Calculated properties

Pt3AgCu4 in Pmm2, -3% uniaxial strain along [010]
functional: r2SCAN+D3(BJ)-ATM
remark: doubtful
energy relative to the unstrained cell: 2.241 meV/atom

Ti3Si5Ge in C2, -2.25% uniaxial strain along [100], other dimensions held
functional: CHGNet 0.3.0 (machine-learned potential)
energy relative to the unstrained cell: 3.311 meV/atom
uniaxial stress, positive in tension: -3.294 GPa

ordered Sn<sub>0.5</sub>Ge<sub>0.5</sub>Se<sub>0.125</sub>S<sub>0.125</sub>Te<sub>0.75</sub> in Pm, No. 6, (001)-plane biaxial strain: +2%
functional: PET-OMAD-S (machine-learned potential)
energy relative to the unstrained cell: 0.621 meV/atom
mean in-plane stress, positive in tension: 0.411 GPa

SrTaNO<sub>2</sub> in Ima2, No. 46, (001)-plane biaxial strain: -1.5%
functional: SevenNet-l3i5 (machine-learned potential)
energy relative to the unstrained cell: 7.297 meV/atom
mean in-plane stress, positive in tension: -5.829 GPa

H2V2O5 in C2/m, +1.2% biaxial strain in the (001) plane
functional: PET-OMat-S (machine-learned potential)
energy relative to the unstrained cell: 2.328 meV/atom
mean in-plane stress, positive in tension: 3.116 GPa

CuInSn in F-43m, No. 216, uniaxial strain ∥ [100]: +2%
functional: PET-MAD-S 1.6 (machine-learned potential)
energy relative to the unstrained cell: 1.266 meV/atom
uniaxial stress, positive in tension: 0.986 GPa

zinc-blende HgSe in F-43m, No. 216, [110]–[001] shear strain: +1.2%
functional: MS0
energy relative to the unstrained cell: 0.304 meV/atom
shear stress: 0.278 GPa

monoclinic Cu<sub>2</sub>GeS<sub>3</sub>, (100)-plane biaxial strain: -3%
functional: SevenNet-0 (machine-learned potential)
energy relative to the unstrained cell: 12.53 meV/atom
mean in-plane stress, positive in tension: -3.546 GPa

trirutile-type MgTa<sub>2</sub>O<sub>6</sub>, uniaxial strain ∥ [110]: -3%
functional: PET-OMat-S (machine-learned potential)
energy relative to the unstrained cell: 11.78 meV/atom
uniaxial stress, positive in tension: -10.94 GPa

YAu<sub>2</sub>GaAl in P4/nmm, No. 129, (001)-plane biaxial strain: +0.8%
functional: r2SCAN
remark: doubtful
energy relative to the unstrained cell: 0.948 meV/atom

HgTa<sub>2</sub>O<sub>6</sub> in P4<sub>2</sub>/mnm, No. 136, (001)-plane biaxial strain: -3%
functional: r2SCAN
energy relative to the unstrained cell: 18.93 meV/atom
mean in-plane stress, positive in tension: -7.688 GPa

Sn<sub>3</sub>Br<sub>4</sub>I<sub>2</sub> in P-3m1, No. 164, (0001)-plane biaxial strain: +1%
functional: rev-vdW-DF2
energy relative to the unstrained cell: 0.558 meV/atom
mean in-plane stress, positive in tension: 0.267 GPa

BaAu in Pnma, No. 62, uniaxial strain ∥ [010]: -0.75%
functional: PET-MAD-S 1.6 (machine-learned potential)
energy relative to the unstrained cell: 0.172 meV/atom
uniaxial stress, positive in tension: -0.217 GPa

ordered Hg<sub>0.5</sub>Zn<sub>0.5</sub>S<sub>0.75</sub>Te<sub>0.25</sub> in R3m, No. 160, (11-20)-plane biaxial strain: +0.5%
functional: SOGGA
energy relative to the unstrained cell: 0.225 meV/atom
mean in-plane stress, positive in tension: 0.406 GPa

CrPtPdNi in P2/m, No. 10, (010)-plane biaxial strain: -1.6%
functional: SevenNet-l3i5 (machine-learned potential)
energy relative to the unstrained cell: 6.542 meV/atom
mean in-plane stress, positive in tension: -4.774 GPa

Ba<sub>2</sub>NiPtRu<sub>2</sub>Ge<sub>4</sub> in P-4m2, No. 115, +2.25% equibiaxial strain in (001), other strain components zero
functional: PBEsol
remark: doubtful
energy relative to the unstrained cell: 12.66 meV/atom

CrGaB<sub>2</sub>O<sub>6</sub> in R-3, No. 148, uniaxially strained by +2.25% along [0001], zero transverse strain
functional: PET-OMat-S (machine-learned potential)
energy relative to the unstrained cell: 3.167 meV/atom
uniaxial stress, positive in tension: 4.875 GPa

VGe<sub>2</sub> in P6<sub>2</sub>22, No. 180, (0001)-plane biaxial strain: +2%
functional: MACE-MPA-0 (machine-learned potential)
energy relative to the unstrained cell: 9.743 meV/atom
mean in-plane stress, positive in tension: 5.098 GPa

ordered Rb<sub>0.5</sub>Na<sub>2.5</sub>As in Immm, No. 71, (010)-plane biaxial strain: -0.5%
functional: PET-OMat-S (machine-learned potential)
energy relative to the unstrained cell: 0.162 meV/atom
mean in-plane stress, positive in tension: -0.156 GPa

Gd2S3-type Y<sub>2</sub>O<sub>3</sub> in Pnma, No. 62, uniaxially strained by -3% along [010], zero transverse strain
functional: r2SCAN
energy relative to the unstrained cell: 14.11 meV/atom
uniaxial stress, positive in tension: -11.66 GPa

FeAl in Pm-3m, -0.8% biaxial strain in the (111) plane
functional: SevenNet-l3i5 (machine-learned potential)
energy relative to the unstrained cell: 2.040 meV/atom
mean in-plane stress, positive in tension: -3.490 GPa

InSb in Cmcm, No. 63, (100)-plane biaxial strain: +2%
functional: PET-OMat-S (machine-learned potential)
energy relative to the unstrained cell: 5.945 meV/atom
mean in-plane stress, positive in tension: 1.494 GPa

CrSi<sub>2</sub> in Fddd, No. 70, [010]–[100] shear strain: +3.38%
functional: LDA
energy relative to the unstrained cell: 7.170 meV/atom
shear stress: 5.965 GPa

Ni<sub>5</sub>Ag<sub>3</sub>In<sub>4</sub> in P3m1, No. 156, uniaxially strained by +4.5% along [11-20], zero transverse strain
functional: r2SCAN
remark: doubtful
energy relative to the unstrained cell: 17.06 meV/atom